harmonic transition-state theory on rev-vdW-DF2 run on MoSi2(10-11) surface reaction SiFI3* → SiI3* + F* (hexagonal crystal structure, Si-terminated slab) (remark: this method missed its lab check on barriers) finished: base-10 logarithm of the forward reaction rate constant in s⁻¹ at 200 °C = 2.2, base-10 logarithm of the forward reaction rate constant in s⁻¹ at 300 °C = 4.0, base-10 logarithm of the forward reaction rate constant in s⁻¹ at 400 °C = 5.3, log10 of the probability of reaction per surface impingement from the gas at 300 °C = -7.7
PBEsol on HSE06 geometries run on wurtzite gallium(III) nitride, V_N-Mn_Ga complex, charge +1, spin 2, about Cs symmetry, nucleus: Ga with 4 N at 1.94 to 1.96 Å, 3.13 Å from the atom with the most spin, mean of 2 alike finished: nuclear quadrupole coupling constant (NQCC) of gallium-69 = 7.33 MHz, atomic spin population (Voronoi partitioning) = 0.014 electrons
LAK on r2SCAN geometries run on amorphous In-Ga-Zn oxide (In:Ga:Zn = 1:3:6), In atom (bonded to 5 O; 3.52 Å from the defect) at an O vacancy (charge 0; the missing O was bonded to 3 In and 1 Zn; nearest metals In at 2.0 Å, Zn at 2.4 Å, In at 2.5 Å, In at 2.5 Å and In at 3.0 Å) (remark: such values missed their lab check, which had only other elements; a learned potential made the glass; it may ionize in a larger cell) finished: ¹¹⁵In quadrupolar coupling constant C_Q = -120 MHz
transition-state theory on ωB97M-V//r2SCAN+rVV10 run on H-terminated Ge(100)-(2×1) with one H per dimer atom, reaction Ge-H* + AlMe2(OiPr) → Ge-Me* + AlHMe(OiPr) (ligand's swap with surface hydrogen), surface cell area 1.28 nm² (remark: not checked against measurements) finished: log10 of the rate coefficient in s⁻¹ for crossing the barrier out of the adsorbed state at 100 °C = -6.4, log10 of the rate coefficient in s⁻¹ for crossing the barrier out of the adsorbed state at 200 °C = -2.5, log10 of the rate coefficient in s⁻¹ for crossing the barrier out of the adsorbed state at 300 °C = 0.0, log10 of the rate coefficient in s⁻¹ for crossing the barrier out of the adsorbed state at 400 °C = 1.7
DD-RSH-CAM run on Ga7AlAs8 in F-43m, Ag on Ga's site, an ordered alloy, on the 24g site with 4 As neighbours at a mean 2.46 Å (remark: this charge state isn't settled) finished: r_min(Ag–As), charge state q = +1 = 2.50 angstrom, off-center displacement of Ag (charge state +1) = 0.02 angstrom
rev-vdW-DF2 run on reaction Ru(tmm)(CO)3* → Ru(CH2C(CH)CH2)(CO)3* + H* on Ru(10-15) precovered with 8.9 CO per nm², 1.69 nm² cell, tmm: trimethylenemethane (remark: this method missed its lab check on clean surfaces' barriers) finished: ETS − E(gas-phase reactant) = -1.71 eV, TS energy shift, covered minus clean surface, gas-referenced = 2.36 eV
ωB97M-V//ωB97X-D3(BJ) run on gaseous SnF(hmds), name: (bis(trimethylsilyl)amido)fluorotin finished: E(cation, optimized) − E(cation, neutral geometry) = -0.75 eV, energy of the relaxed anion relative to the anion at the neutral geometry = -0.33 eV
HISS run on Si dangling bond with two Si back bonds and one O back bond near the Si(001)/HfSiO4 interface after H addition, 0.6 Å deep in Si, interface 2, bottom Si(001)/HfSiO4 interface (remark: one site in one model; shallow levels aren't counted; a lower structure may be missing) finished: thermodynamically stable charge state across the entire band gap of Si = 0.00 e
PBEsol run on cobalt in P63/mmc, (6-1-50) surface plane, unreconstructed stepped surface, (10-10) terraces with closely spaced top two planes, edge termination second lowest in PBEsol energy, with 5-fold coordinated Co as its least coordinated atom (remark: not checked against measurements) finished: γ_surf = 3.0 J/m2; vs measured: Co (phase not stated): mean surface energy = 2.282 J/m² (high temperature, printed temperature unit doubtful)
r2SCAN+rVV10 run on β-Si3N4(0001) functionalized with 6.0 NH2 and 6.0 NH per square nanometer, reaction N-Si(SiCl3)(NH2)2* + NH3 → N-Si(NH2)3* + SiHCl3 (co-reactant's ligand exchange; following N-H* + Si2Cl6 → N-Si(SiCl3)Cl2* + HCl and then N-Si(SiCl3)Cl2* + NH3 → N-Si(SiCl3)Cl(NH2)* + HCl and then N-Si(SiCl3)Cl(NH2)* + NH3 → N-Si(SiCl3)(NH2)2* + HCl; the grafted Si is bonded to one NH of the surface; SiCl3 = trichlorosilyl), 1.50 nm² surface cell finished: zero-point energy correction to the activation barrier from the adsorbed state = 0.07 eV, ΔZPE (separated reactants → transition state) = 0.14 eV, zero-point vibrational energy (ZPVE) correction to the adsorption energy prior to reaction = 0.07 eV, zero-point energy correction to the reaction energy (separated reactants to separated products) = 0.02 eV
PBEsol on HSE06 geometries run on Al2O3 on (110)-oriented In0.5Ga0.5As, Ga dangling bond (backed by three As) with Si in place of the Ga (charge +1; spin moment 1 μB; 1.0 Å into the In0.5Ga0.5As from the interface; nearest its centre are Si at 0.0 Å, As at 2.4 Å and As at 2.4 Å) in a stack (remark: atoms' shifts narrowly missed their lab check; one small model of the interface; the alloy is an ordered stand-in) finished: initial-state ΔBE(Ga 2p) due to the defect (avg. of 2 atoms, 4.1 Å from defect center) = 0.33 eV, initial-state ΔBE(O 1s) due to the defect (avg. of 2 atoms, 4.3 Å from defect center) = 0.20 eV, defect-induced O 1s core-level binding-energy shift without final-state effects, for an individual atom 4.4 Å from the defect centre = 0.21 eV, initial-state ΔBE(Al 2p) due to the defect (avg. of 2 atoms, 4.5 Å from defect center) = 0.15 eV
r2SCAN-D4/SMD//B3LYP-D4 run on the aqueous reaction SiF3(CH=CH2) + H2O → CH2(=CH2) + SiF3(OH), undissociated molecules at 1 mol/L in pure water, no explicit solvent (remark: checked against only a few measurements) finished: reaction Gibbs energy ΔrG at 25 °C = -95.0 kJ/mol